First-principles data

At the rev-vdW-DF2 level, solid Zn4(C5H9O2)4(Et)4 (C5H9O2 has SMILES [O-]CC1CCCO1) (molecular crystal, space group I41/a, 2 formula units per primitive cell) shows a density of 1.534 g/cm³, a lattice constant a of 17.240 Å, a lattice constant c of 11.396 Å and a lowest optical phonon wavenumber at Γ of 15 cm-1.

According to PBE0-D3(BJ)//ωB97X-D3(BJ), the gas-phase dissociative ionization e⁻ + Mo(CO)4(py) → Mo(CO)3(py) + CO⁺ + 2 e⁻ (py: pyridine) (remark: not checked against measurements) has a thermochemical threshold energy at 0 K of 15.62 eV.

At the binary-encounter-Bethe (BEB) theory on G0W0 levels//ωB97X-D3(BJ) level, gaseous SiH3(NiPr2) (name: (diisopropylamino)silane (DIPAS)) (remark: this method missed its lab check) shows a peak total electron-impact ionization cross section of 24.4 Å².

At the r2SCAN level, α-In2Se3-type AlGaTe3 QL, atomic order Te-Al-Te-Ga-Te (bottom first) (the polar form is the one with its fourfold metal below, in a form that is polar, but stacked as AbBaC, on its own relaxed lattice) (remark: not checked against measurements; the gap closes away from the polar form, so it's sensitive to the k-mesh; the polar form is unstable) shows an energy relative to the polar form of -2.75 meV per 5-atom cell.